First-principles data

compound  symmetry  theory  result
EuIrGe₃  I4mm  r2SCAN meta-GGA  plasma energy 3.23 eV; r.m.s. Fermi speed 4.23 ×10⁵ m/s; resistivity–mean free path product (ρλ) 21.0 ×10⁻¹⁶ Ω m²; minimum plasma frequency 3.02 eV; maximum plasma energy ħω_p 3.62 eV; figure of merit ρλ along the optimal transport axis 16.1 ×10⁻¹⁶ Ω m²
Y₃Co₂Pt  P4/mmm  r2SCAN meta-GGA  second-order elastic constant C11 165 GPa; second-order elastic constant C12 54.6 GPa; second-order elastic constant C13 51.3 GPa; second-order elastic constant C33 163 GPa; second-order elastic constant C44 45.0 GPa; second-order elastic constant C66 50.5 GPa
AgSnF₆  P1̄  r2SCAN meta-GGA  calculated smallest direct gap 1.09 eV; calculated Eg^SOC 0.99 eV
URuS₃  Pnma  r2SCAN meta-GGA  electron occupation of the 6d subshell per uranium atom 2.4; electron occupation of the 5f subshell per uranium atom 3.0; VBM-referenced center of mass of the occupied U 5f partial DOS -0.88 eV; electron occupation of the 4d subshell per ruthenium atom 7.0; VBM-referenced center of mass of the occupied Ru 4d partial DOS -2.44 eV; electron occupation of the 3p subshell per sulfur atom 4.3